{"formula": "α-Al2O3", "sg": "R-3c", "case": "Cl on O's site next to F on O's site, charge 0, atom: Al with 2 O at 1.80 to 1.86 Å, 1 F at 1.88 Å and 1 Cl at 2.23 Å, 1.3 Å from the defect", "xc": "r²SCAN", "ground-state q_Bader(Al) [e]": 1.27, "change in Al Bader charge relative to the perfect crystal [e]": -1.24}
{"formula": "Rh3Ca4H12", "sg": "Im-3m, #229", "case": "crystal structure from r2SCAN", "xc": "HSE06 + Boltzmann transport with a constant relaxation time", "remark": "the same calculation in r2SCAN missed its lab check on Hall coefficients for a constant mean free path; the mean Hall coefficient's sign depends on the scattering that is assumed", "295 K ordinary Hall coeff. (low field, − for electrons, + for holes) [×10⁻¹⁰ m³/C]": -0.403}
{"formula": "hcp Ru (11-23)[1-100] symmetric tilt grain boundary containing Mn", "case": "solute on the Ru site 0.6 Å away from the interface plane, boundary area of 0.83 nm² per solute atom", "xc": "r²SCAN", "remark": "this method missed its lab check", "energy change on moving the solute from a substitutional site in bulk Ru to the segregation site [eV]": -0.43}
{"formula": "Cl-covered Si(001)-2×1", "case": "reaction SiH2(g) + Cl* → SiH2Cl* (insertion in a surface bond) at a surface Si atom, 2.36 nm² cell", "xc": "ωB97M-V//r2SCAN+rVV10 with a CCSD(T) cluster correction", "remark": "not checked against measurements; a structure isn't fully relaxed", "energy change on going from the separated reactants to the product [eV]": -2.69}
{"formula": "gaseous tBu", "case": "name: tert-butyl radical", "xc": "ωB97X-D3(BJ)", "partial charge per CH3 group (Hirshfeld) [e]": 0.01, "Hirshfeld partial charge on the carbon bearing no hydrogen [e]": -0.02, "Hirshfeld spin population of each CH3 fragment": 0.12, "spin population from Hirshfeld analysis on the carbon atom carrying no hydrogen": 0.65}
{"formula": "cubic InP", "sg": "F-43m, #216", "case": "Si dopant on a P site (Si_{P}), minimum-energy configuration at every charge state", "xc": "HSE", "relaxation volume ΔV_rel of the -1 charge state, Fermi energy at the valence band edge [Å^3]": 4.7, "relaxation volume for q = -1, EF at the CBM [Å^3]": -9.4, "gradient of formation energy against tensile biaxial strain, (001) plane, charge -1, p-type limit (EF at VBM) [meV/%]": -19, "formation energy strain slope, uniaxial tension ∥ [110], q = -1, EF − E_VBM = 0 [meV/%]": -9}
{"formula": "gas-phase dissociative electron attachment e⁻ + HfCpBr → HfBr⁻ + Cp", "xc": "r2SCAN-D4//ωB97X-D3(BJ)", "remark": "not checked against measurements; a ground state's spin is unsure", "thermochemical threshold at 0 K [eV]": 3.98}
{"formula": "the gas-phase ligand exchange MoOCl4 + SiH3N(CH3)2 → MoO(N(CH3)2)Cl3 + SiH3Cl", "xc": "transition-state theory with Eckart tunneling on ωB97M-V//ωB97X-D3(BJ)", "remark": "not checked against measurements", "log₁₀ of the rate coefficient in cm³ molecule⁻¹ s⁻¹ at 100 °C in the high-pressure limit": -19.8, "log₁₀ of the rate coefficient in cm³ molecule⁻¹ s⁻¹ at 200 °C in the high-pressure limit": -19.1, "log₁₀ of the rate coefficient in cm³ molecule⁻¹ s⁻¹ at 300 °C in the high-pressure limit": -18.6, "log₁₀ of the rate coefficient in cm³ molecule⁻¹ s⁻¹ at 400 °C in the high-pressure limit": -18.2}
{"formula": "CH2CHCO* + O* → CH2CCO* + OH* step on the (111) surface of Rh", "xc": "r2SCAN+rVV10//rev-vdW-DF2", "remark": "the same calculation in rev-vdW-DF2 missed its lab check; the slab's lower magnetic state isn't used", "activation energy Ea (reference: reactants adsorbed separately) [eV]": 1.79}
{"formula": "amorphous InGaZnO4", "case": "Ga atom (with a share of the trapped electrons; neighbours O at 1.84, 1.91 and 1.91 Å; nearest metal In at 2.64 Å; 1.71 Å from the defect) at an O vacancy holding one H (charge -1; as H on metal; the missing O was bonded to 1 In, 1 Ga and 1 Zn; nearest metals In at 1.6 Å, Ga at 1.7 Å, Zn at 2.5 Å, Zn at 2.7 Å and Ga at 3.7 Å)", "xc": "r²SCAN", "remark": "a learned potential made the glass; metals trap two of the electrons, and in HSE06 such forms are almost never as stable as charge +1", "defect-induced increase in the s-electron population of the atom's sphere": 0.07}
{"formula": "gas-phase dissociative electron attachment e⁻ + TaCl4(dmae) → TaCl4⁻ + dmae", "case": "dmae: 2-dimethylaminoethoxo", "xc": "r2SCAN-D4//ωB97X-D3(BJ)", "remark": "not checked against measurements; the double hybrid and the other functionals disagree; a ground state's spin is unsure", "thermochemical threshold at 0 K [eV]": 2.94}
{"formula": "amorphous mixed oxide of indium, gallium and zinc in the atomic proportions 3:1:2", "case": "In atom (bonded to 6 O at 2.13 to 2.27 Å), undefected host, quenched structure no. 2", "xc": "r²SCAN", "remark": "such values missed their lab check, which had only other elements; a learned potential made the glass", "nuclear quadrupole interaction constant C_Q(¹¹⁵In) [MHz]": -141, "asymmetry ηQ of the quadrupole coupling tensor": 0.23}
{"formula": "Si_Mo in the outermost atomic layer of Mo(100)", "xc": "RPBE on rescaled rev-vdW-DF2 geometries", "remark": "the same calculation in rev-vdW-DF2 missed its lab check on pure metals", "reaction energy ΔE for host + Si(s) → Si-substituted host + Mo(s) [eV]": -1.56, "solute segregation energy (zero at the corresponding site 4.6 Å deep, negative where this site is more stable) [eV]": -1.49}
{"formula": "monoclinic HfO2", "sg": "P21/c", "case": "interstitial Fe, charge +1, spin 3/2, about Ci symmetry, nucleus: Fe with 4 O at 2.01 to 2.04 Å and 2 Hf at 2.48 Å, part of the defect and with the most spin", "xc": "PBEsol on HSE06 geometries", "net spin within the atom's Voronoi cell [electrons]": 2.797}
{"formula": "the reaction Ta(NH)Br4* → Ta(NH)Br3* + Br* on N-terminated ε-TaN(10-11)", "xc": "harmonic transition-state theory on optB88-vdW//rev-vdW-DF2", "remark": "the same calculation in rev-vdW-DF2 missed its lab check on barriers", "log10 of the forward rate constant in s⁻¹ at 200 °C": 11.9, "log10 of the forward rate constant in s⁻¹ at 300 °C": 12.0, "log10 of the forward rate constant in s⁻¹ at 400 °C": 12.0, "log10 of the site-normalized backward rate constant in s⁻¹ at unit coverages, 300 °C": 2.8}
{"formula": "gaseous Ag(PMe3)⁺", "case": "singlet, cation of: (trimethylphosphine)silver", "xc": "ωB97X-D3(BJ)", "internuclear separation R(Ag–P) [Å]": 2.374}